Computed values

## BaCo2GeP [I4mm, #107]
r2SCAN results
optical reflectivity R at 450 nm: 33 %
optical reflectivity R at 550 nm: 41 %
optical reflectivity R at 633 nm: 46 %
optical reflectivity R at 650 nm: 47 %

## Zr4NbFe5 [P4/mmm, #123]
r2SCAN results
E_form: -0.01 eV atom⁻¹